{"compound": "MgZnSe2", "space_group": "I-42d, No. 122", "method": "DFT-PBEsol", "elastic Debye temperature [K]": 251.2}
{"compound": "PbCd3SSe3", "space_group": "Pmm2", "system": "neutral Se vacancy (next to 3 Cd and 1 Pb), 32-atom cell, from the pure elements", "method": "DFT-r2SCAN", "defect formation energy [eV]": 2.41}
{"compound": "Nb5Ge", "space_group": "Cmmm, No. 65", "method": "vdW-DF3-opt1", "remark": "doubtful: it includes the strain energy of another functional's geometry", "energy of formation [eV per atom]": -0.17}
{"compound": "δ-AuSn", "space_group": "P63/mmc, No. 194", "system": "substitutional Mo impurity at the Au site, substituted fraction x = 1/16", "method": "r2SCAN+SOC", "remark": "doubtful: it includes the strain energy of another functional's geometry", "substitution energy [eV]": 1.72}
{"compound": "AgAl8", "space_group": "I4/mmm", "method": "DFT-HSE06", "computed band gap [eV]": 0.00}
{"compound": "Pb2Ta15O32", "space_group": "R-3, No. 148", "method": "DFT-PBEsol", "computed band gap [eV]": 0.00}
{"compound": "dicobalt boride", "space_group": "I4/mcm, No. 140", "system": "substitutional Ta impurity at the Co site, substituted fraction x = 1/16", "method": "MACE-MPA-0 (machine-learned potential)", "substitution energy [eV]": -0.35}
{"compound": "Cd6HgTe7", "space_group": "R3m", "system": "neutral Cd-on-Te antisite (site 2 of 7), 42-atom cell", "method": "rMS-RPBEl", "remark": "doubtful", "computed widest gap near the Fermi level [eV]": 0.372}
{"compound": "Al4Zr2TiO12", "space_group": "R-3, No. 148", "method": "DFT-HSE06", "computed band gap [eV]": 4.73}
{"compound": "Al2Te2ClBr", "space_group": "Cm", "system": "neutral Cl vacancy, 36-atom cell", "method": "DFT-r2SCAN", "computed widest gap near the Fermi level [eV]": 1.405, "computed gap between filled and empty levels [eV]": 1.405}
{"compound": "CoPt9Sn2", "space_group": "P4/mmm, No. 123", "system": "neutral Co on the Sn site, 24-atom supercell, referenced to the pure elements", "method": "DFT-PBEsol", "remark": "not the ground state", "defect formation energy [eV]": 1.81}
{"compound": "SrPb4Se5", "space_group": "Immm, No. 71", "method": "HSEsol", "computed band gap [eV]": 1.33}
{"compound": "Ca2MgTe3", "space_group": "Immm, No. 71", "method": "SevenNet-0 (machine-learned potential)", "bulk modulus [GPa]": 41}
{"compound": "Zr6N2O", "space_group": "Pnnm, No. 58", "system": "neutral missing O atom, calculated in a cell of 36 atoms", "method": "r2SCAN+D3(BJ)-ATM", "density of states within about 0.4 eV of the Fermi level [states/eV per atom]": 0.634}
{"compound": "MgCd3S3Te", "space_group": "Cm", "system": "neutral Cd vacancy (site 4 of 6), 32-atom cell", "method": "sX-LDA", "computed widest gap near the Fermi level [eV]": 1.475, "computed gap between filled and empty levels [eV]": 1.475}
{"compound": "MnRh5Cu2", "space_group": "I4/mmm, No. 139", "system": "(100) surface, d_slab = 3.8 Å", "method": "DFT-PBEsol", "work function [eV]": 5.04}
{"compound": "Rb2KRhCl6", "space_group": "P-3m1, No. 164", "system": "neutral H at an interstitial site, calculated in a cell of 30 atoms", "method": "DFT-r2SCAN", "largest shift of a host atom [Å]": 1.016}
{"compound": "Pt4Ag", "system": "thin film exposing the (101) face, ~10 Å slab cut parallel to {531} of the cubic parent structure, with Rh occupying the outermost Pt sites", "method": "DFT-HSE06", "density of states within about 0.2 eV of the Fermi level [states/eV per atom]": 0.399, "spin polarisation near the Fermi level [%]": -37.84}
{"compound": "Sc6In2O", "space_group": "Fm-3m, No. 225", "system": "substitutional Si impurity at the In site, substituted fraction x = 1/8", "method": "MACE-MPA-0 (machine-learned potential)", "substitution energy [eV]": -0.08}
{"compound": "Bi2Se2Te", "system": "P substituting for Se (6-fold site) in a sheet, 1 in 14", "method": "DFT-HSE06", "computed widest gap near the Fermi level [eV]": 0.946, "largest spin moment on one atom [μB]": 0.306}
{"compound": "HfZr3Ni6", "space_group": "Cm, No. 8", "method": "PET-OMat-S (machine-learned potential)", "bulk modulus [GPa]": 150}
{"compound": "ZrNiSi", "space_group": "Pnma, No. 62", "method": "MS-PBEl", "density of states within about 0.4 eV of the Fermi level [states/eV per atom]": 0.442}
{"compound": "Ge5Si2C", "space_group": "Cmm2", "system": "neutral Cu interstitial, 32-atom cell", "method": "rMS-RPBEl", "density of states within about 0.4 eV of the Fermi level [states/eV per atom]": 0.183}
{"compound": "Cu3In", "space_group": "P63/mmc, No. 194", "method": "DFT-r2SCAN", "lattice constant a [Å]": 5.445, "lattice constant c [Å]": 4.319}